Computed values

- RhNa₃F₆ (space group P2₁/c): r²SCAN mean atomic volume 12.5 Å³/atom